DFT (PBE) gives the Liᵢ⁰ defect in LiC (space group Immm, orthorhombic) (under -1% of biaxial strain in the (001) plane, 64-atom cell) a maximum host-atom displacement of 0.202 Å.